{"formula": "amorphous In-Ga-Zn oxide (In:Ga:Zn = 1:4:1)", "case": "hydroxyl's O at interstitial H (charge +1)", "xc": "LAK ΔSCF on r²SCAN geometries", "remark": "a learned potential made the glass; without the cell's charged background, about 0.2 eV higher per unit of positive charge; some sites include a lasting rearrangement of the glass", "O 1s ⟨ΔEb⟩ over 32 sites (zero at the mean O binding energy of the film without defects) [eV]": 1.52, "O 1s binding energy minus its mean over O atoms in the defect-free film, lowest of 32 sites [eV]": 0.73, "shift in O 1s core-electron binding energy (ΔCEBE) from the O average of the film without defects, maximum of 32 sites [eV]": 2.28, "average O 1s chemical shift for oxygen bonded to 2 Ga (7 sites, relative to the mean oxygen binding energy in the defect-free film) [eV]": 1.61, "ΔBE(O 1s) vs. the defect-free film's O mean, avg. of the 6 sites bonded to 1 Ga + 1 Zn [eV]": 1.56, "ΔBE(O 1s) vs. the defect-free film's O mean, avg. of the 6 sites bonded to 1 In + 1 Ga [eV]": 1.47}
{"formula": "hydroxylated α-cristobalite SiO2(101) (single silanols, 4.9 OH/nm²)", "case": "band of the symmetric C-H stretch of CH3 bonded to N (2 modes per cell) at the reacting site before the step O-Hf(C5H5)(NMe2)(OH)* + H2O → O-Hf(C5H5)(OH)2* + HNMe2 (earlier: HfCp(NMe2)3 binds at O-H and loses NMe2 as HNMe2, then H2O replaces the grafted group's NMe2 with OH, releasing HNMe2), simulation cell of 1.6 nm²", "xc": "PBEsol", "remark": "not checked against measurements", "infrared band strength per cell for out-of-plane polarisation [km/mol]": 70}
{"formula": "isolated Rh atom dissolved in compacted a-SiO2", "case": "charge state +1, averaged over cells", "xc": "r2SCAN", "remark": "the glass is a bond-switching model", "QTAIM charge of Rh at the transition state of migration [e]": 0.71, "total spin moment at the transition state (TS) of the hop [Bohr magnetons]": 2, "nearest-neighbor distance of Rh at the transition state of migration [Å]": 2.19, "strain energy of the glass at the transition state of migration [eV]": 0.66}
{"formula": "elementary step HCHO* → HCO* + H* on CH2CHCH2-covered Ir(111) with 2.9 preadsorbed CH2CHCH2 per nm²", "case": "A = 1.03 nm²", "xc": "harmonic transition-state theory on r²SCAN+rVV10//rev-vdW-DF2", "remark": "the same calculation in rev-vdW-DF2 missed its lab check on clean surfaces' barriers; the saddle is mainly another motion than the bond's breaking", "log10 of the rate constant of the forward reaction in s⁻¹ at 200 °C": 12.0, "log10 of the rate constant of the forward reaction in s⁻¹ at 300 °C": 12.1, "log10 of the rate constant of the forward reaction in s⁻¹ at 400 °C": 12.1, "log10 of the backward rate constant in site⁻¹ s⁻¹ at 300 °C and unit coverages": 4.7}
{"formula": "In-Zn-O in the amorphous phase (In:Zn at. ratio 1:1)", "case": "Zn atom (with a share of the trapped electrons; neighbours O at 1.89, 2.02 and 2.09 Å; nearest metal In at 2.63 Å; 2.06 Å from the defect) at an O vacancy with one H 2.0 Å away (charge -1; as H on metal; the missing O was bonded to 1 In and 3 Zn; the metals nearest to the vacant site are In at 1.6 Å, Zn at 1.9 Å, Zn at 2.1 Å, Zn at 2.6 Å and Zn at 3.3 Å)", "xc": "r2SCAN", "remark": "such values missed their lab check; a learned potential made the glass; it may ionize in a larger cell; metals trap two of the electrons, and in HSE06 such forms are almost never as stable as charge +1", "⁶⁷Zn NMR quadrupolar coupling parameter C_Q [MHz]": -22.5, "EFG tensor asymmetry": 0.23}
{"formula": "Ni2Al3", "sg": "P-3m1", "case": "F bound to the Al vacancy, Al vacancy plus F, lowest of the inequivalent sites, 2 Al in the first shell, one Ni atom hopped from its own site onto an Al site, vacancy formation energy included, F relative to F2 gas, removed Al relative to pure Al", "xc": "PBEsol on rescaled r²SCAN geometries", "remark": "not checked against measurements", "solution energy E_sol excluding zero-point energy [eV]": -0.08, "E_sol incl. r2SCAN ZPE [eV]": -0.06}
{"formula": "amorphous In-Ga-Zn oxide (In:Ga:Zn = 4:2:3)", "case": "In atom (neighbours O at 2.09, 2.11, 2.13 and 2.14 Å; nearest metal Zn at 3.11 Å; 2.34 Å from the defect) at an O vacancy (charge +2; the missing O was bonded to 1 In, 1 Ga and 1 Zn; nearest metals In at 2.3 Å, Zn at 2.7 Å, Zn at 2.7 Å, Ga at 3.2 Å and Ga at 3.4 Å)", "xc": "r2SCAN", "remark": "such values missed their lab check, which had only other elements; a learned potential made the glass; includes a lasting rearrangement of the glass; the sign means little, as η is near 1", "nuclear quadrupole interaction constant C_Q(¹¹⁵In) [MHz]": 206, "EFG tensor asymmetry": 0.92}
{"formula": "gaseous ZnEt2(NHMe2)", "case": "name: (dimethylamine)diethylzinc", "xc": "G0W0@ωB97X-D3(BJ)//ωB97X-D3(BJ)", "remark": "not checked against measurements", "electron binding energy of occupied level 8, numbered downward from the highest with degenerate levels taken together [eV]": 13.7, "electron binding energy of occupied level 9, numbered downward from the highest with degenerate levels taken together [eV]": 13.7, "electron binding energy of occupied level 10, numbered downward from the highest with degenerate levels taken together [eV]": 14.1, "electron binding energy of occupied level 11, numbered downward from the highest with degenerate levels taken together [eV]": 14.2, "electron binding energy of occupied level 12, numbered downward from the highest with degenerate levels taken together [eV]": 14.5, "electron binding energy of occupied level 13, numbered downward from the highest with degenerate levels taken together [eV]": 14.5}
{"formula": "elementary step Si3H8* → SiH3SiH2SiH2* + H* on δ-phase Ni2Si(100) in the b < a < c axis setting (Ni termination) with Cl pre-adsorbed at 5.7 per nm²", "case": "A = 1.05 nm²", "xc": "optB88-vdW//rev-vdW-DF2", "remark": "the same calculation in rev-vdW-DF2 missed its lab check on clean surfaces' barriers; an adsorbed state may be short-lived; it may split as it lands", "activation energy from the adsorbed reactant [eV]": 0.32}
{"formula": "Si(100)-(2×1):Br with one Br per dimer atom", "case": "etch step (*Si)2(*SiBr)SiBr + MeOH(g) → (*Si)2(*SiBr)Si(OCH3) + HBr(g) (MeOH replacing Br), in-plane cell area of 1.18 nm²", "xc": "HSE06-D3(BJ)//r²SCAN+rVV10 with a CCSD(T) cluster correction", "remark": "r2SCAN+rVV10 missed its lab check on barriers", "activation energy from the adsorbed state [eV]": 0.89, "transition state energy ETS referenced to the free reactants [eV]": 0.68, "Ea,rev (from adsorbed products) [eV]": 0.79, "ΔE_overall (maximum of later-state minus earlier-state energy, incl. desorption) [eV]": 0.89}
{"formula": "amorphous SiO_x (x = 1.5) in a supercell of composition Si44O66", "case": "one Ar atom, lowest-energy solute site in one amorphous cell, centred 3.26 Å from the nearest atom of the solute-free host, minimum solute–host separation r(Ar–O) = 3.27 Å", "xc": "r²SCAN+rVV10", "remark": "not checked against measurements; the glass is a bond-switching model", "E_sol (vs. free gas, < 0 if bound) [eV]": -0.24, "zero-point correction to the dissolution energy [eV]": 0.01}
{"formula": "layered hexagonal ZnO alloyed with Na and Ga (8.33% and 8.33% of the cation sublattice, respectively), flat layers imposed", "case": "relaxed lattice parameters and positions (zero stress), one Zn40Na4Ga4O48 SQS, no configurational averaging", "xc": "r²SCAN+rVV10", "average Bader charge of Zn [e]": 1.31, "average Bader charge of Na [e]": 0.85, "average Bader charge of Ga [e]": 1.94, "average Bader charge of O [e]": -1.32}
{"formula": "cubic SrTiO3 (Pm-3m) with F on 4.17% of the O sites (2.1×10²¹ cm⁻³)", "case": "periodic array of neutral dopants, at the undoped r2SCAN lattice, no spin-orbit coupling", "xc": "LAK on r²SCAN geometries", "remark": "not checked against measurements; forms that distort the whole host were lower", "EF relative to the CB edge (undoped host, rigid bands, equal number of added electrons) [eV]": 0.214, "rigid-band density of states at the Fermi level of the undoped host at the same electron concentration [per eV per cm³]": 1.7e+22}
{"formula": "saddle point for O migration into the Al/Ni-terminated (110) surface of NiAl", "case": "the least strongly bound of 5.7 O/nm² adsorbed atoms (4 per cell), the others staying on the surface, on the path between its preferred site in the top 2.15 Å and its preferred site 2.15 to 4.3 Å below the surface", "xc": "rev-vdW-DF2", "O vibrational frequency (lower of two transverse modes, frozen lattice) [cm⁻¹]": 279, "vibrational wavenumber of O in the frozen host (upper of two modes normal to the path) [cm⁻¹]": 545}
{"formula": "Ga-Zn-O in the amorphous phase (Ga:Zn at. ratio 1:1)", "case": "O atom (bonded to 2 Ga and 1 Zn; 2.91 Å from the defect) at an O vacancy (charge +2; the missing O was bonded to 3 Ga; nearest metals Ga at 1.8 Å, Ga at 2.2 Å, Ga at 2.5 Å, Zn at 2.9 Å and Zn at 3.8 Å)", "xc": "HSE06 on r²SCAN geometries", "remark": "such values missed their lab check; a learned potential made the glass; includes a lasting rearrangement of the glass", "¹⁷O quadrupolar coupling constant C_Q [MHz]": 3.75}
{"formula": "calcium difluoride", "sg": "Fm-3m", "case": "missing Ca atom neighboring a La substitutional on Ca, lowest formation energy configuration for each q", "xc": "HSE06", "remark": "not checked against measurements", "formation energy change ΔE_form at the VBM for defect charge -1 and a -1.5% hydrostatic change in cell volume [meV]": 165, "formation energy change ΔE_form at the VBM for defect charge -1 and a +1.5% hydrostatic change in cell volume [meV]": -168, "strain-induced change in formation energy of the defect in charge state -1 with the Fermi level at the valence band maximum, most favourable orientation, (001) biaxial strain of -2% [meV]": 201, "strain-induced change in formation energy of the defect in charge state -1 with the Fermi level at the valence band maximum, most favourable orientation, (001) biaxial strain of +2% [meV]": -482, "strain-induced shift in formation energy for the lowest-energy defect orientation, uniaxial stress along [110], -1% strain, q = -1, EF = E_VBM [meV]": 23, "strain-induced shift in formation energy for the lowest-energy defect orientation, uniaxial stress along [110], +1% strain, q = -1, EF = E_VBM [meV]": -60}
{"formula": "monoclinic hafnium(IV) oxide", "sg": "P2_1/c", "case": "Li in an interstitial position neighboring a Sr substitutional on Hf, total magnetic moment 1 μB for q = +2 and 0 μB for q = +1", "xc": "HISS", "remark": "the host also self-traps holes; such values missed their lab check", "vertical photoionization energy for hole emission from charge state +2 [eV]": 2.35}
{"formula": "the reaction SiHCl3* → SiHCl2* + Cl* on Si-terminated tetragonal WSi2(112) precovered with 9.6 CO per nm²", "case": "1.24 nm² cell", "xc": "harmonic transition-state theory on r²SCAN+rVV10//rev-vdW-DF2", "remark": "the same calculation in rev-vdW-DF2 missed its lab check on clean surfaces' barriers; the surface itself rearranges; the layer rearranges into a lower form than its reference; the layer has a lower arrangement that the search missed; counts from the reactant's rearranged layer; the top may be too high, as its layer is in a higher form than the reactant's; the search may have missed a lower arrangement of the layer; may include a further rebuilding of the surface; the layer is metastable", "log10 of the rate constant of the forward reaction in s⁻¹ at 200 °C": -1.5, "log10 of the rate constant of the forward reaction in s⁻¹ at 300 °C": 0.9, "log10 of the rate constant of the forward reaction in s⁻¹ at 400 °C": 2.5}
{"formula": "reaction Ru(PhEt)(chd)* → Ru(chd)* + PhEt* on Ru(0001) precovered with 3.8 NH per nm²", "case": "1.59 nm² cell, PhEt: ethylbenzene, chd: 1,3-cyclohexadiene", "xc": "harmonic transition-state theory on RPBE//rev-vdW-DF2", "remark": "may be too fast, as any rise to the separated fragments isn't counted; the reactant is unbound in this method, so this means little", "log10 of the rate constant of the forward reaction in s⁻¹ at 200 °C": -0.3, "log10 of the rate constant of the forward reaction in s⁻¹ at 300 °C": 2.0, "log10 of the rate constant of the forward reaction in s⁻¹ at 400 °C": 3.6}
{"formula": "gas-phase dissociative electron attachment e⁻ + V(vinyl)4 → V(vinyl)3 + C2H3⁻", "xc": "r²SCAN-D4//ωB97X-D3(BJ)", "remark": "not checked against measurements", "0 K thermochemical threshold energy [eV]": 1.76}
{"formula": "a regular Hf-O bond near the interface of monoclinic HfO2(001) on amorphous SiO2", "case": "0.1 Å into the monoclinic HfO2 from interface 2, total charge 0, reaction: among the atoms of Hf-O + H2, a step that breaks Si-O and H-H and forms Si-H, Si-O and O-H", "xc": "r²SCAN+rVV10", "remark": "one path at one site in one model; a more direct path may be much lower; not checked against measurements", "transition-state energy, ETS, with the bare neutral site and H2 in the gas phase as the energy zero [eV]": 2.11}
{"formula": "reaction MoO2(acac)2* → MoO2(CH3C(O)CHC(CH2)O)(acac)* + H* on Mo(321) precovered with 5.4 CH3 per nm²", "case": "1.67 nm² cell, acac: acetylacetonate", "xc": "r²SCAN+rVV10//rev-vdW-DF2", "remark": "the same calculation in rev-vdW-DF2 missed its lab check on clean surfaces' barriers; a stray imaginary mode, so a lower structure may lie near; the layer rearranges into a higher form than its reference, and a lower one may exist; the search may have missed a lower arrangement of the layer; the clean surface was searched harder than the layer; it binds differently on the clean surface", "TS energy shift, covered minus clean surface, gas-referenced [eV]": 2.69}
{"formula": "amorphous In-Ga-Zn oxide (In:Ga:Zn = 2:3:1)", "case": "O atom (bonded to 2 In and 2 Ga at 1.87 to 2.23 Å), defect-free, quenched sample 6", "xc": "r²SCAN with semicore states", "remark": "such values missed their lab check; a learned potential made the glass", "¹⁷O quadrupolar coupling constant C_Q [MHz]": 1.24}
{"formula": "the reaction Rh(chd)* → Rh* + chd* on Rh(100)", "case": "chd: 1,3-cyclohexadiene", "xc": "harmonic transition-state theory on RPBE//rev-vdW-DF2", "remark": "the barrier may be far too high, as the path may not begin at the reactant's lowest pose; DFT didn't follow the whole path", "log10 of the rate constant of the forward reaction in s⁻¹ at 200 °C": -2.1, "log10 of the rate constant of the forward reaction in s⁻¹ at 300 °C": 0.6, "log10 of the rate constant of the forward reaction in s⁻¹ at 400 °C": 2.6, "log10 of the backward rate constant in site⁻¹ s⁻¹ at 300 °C and unit coverages": 0.7}